DFT results

Sc2FeAlC (space group P4/mmm), at p = 3 GPa by r2SCAN+rVV10 => density of states within about 0.2 eV of the Fermi level 0.480 states/eV per atom
Ti2ZnGa (space group P4/mmm), +3.6% biaxial strain in the (001) plane, other dimensions held by r²SCAN => density of states within about 0.2 eV of the Fermi level 0.851 states/eV per atom, energy relative to the unstrained cell 27.73 meV/atom, mean in-plane stress, positive in tension 8.039 GPa
K2CuAuF6 (space group I4/mmm) by r²SCAN => density of states within about 0.2 eV of the Fermi level 0.186 states/eV per atom
Ti2NbGa2 (space group P4/mbm) by optB88-vdW => density of states within about 0.2 eV of the Fermi level 0.999 states/eV per atom